Computed values

r2SCAN gives Mn at the [1-10]-tilt Σ3 (112) coherent twin boundary in body-centered cubic Mo (areal solute density 1.37 atoms/nm²) (remark: this method missed its lab check) a segregation energy at the most stable site, relative to the most stable site in bulk Mo (negative = bound) of -0.08 eV.